Simulation summary

[PBEsol] V3W3Cr2 intermetallic in #71, (010) surface, film 4.3 angstroms in thickness: surface energy = 3.28 J/m2
[PBEsol] GaSnBi in I4mm, (100) surface, 12.0 Å film: surface energy = 0.49 J/m2
[HSE12s] Mg3Pd3Ga2 intermetallic in #63, (110) surface, film 7.7 angstroms in thickness (remark: doubtful: it includes the strain energy of another functional's geometry): surface energy = 1.06 J/m2
[vdW-DF] potassium calcium tin sulfide (K2CaSn2S4) in #12, (010) surface, film 6.0 angstroms in thickness (remark: doubtful: it includes the strain energy of another functional's geometry): surface energy = 0.45 J/m2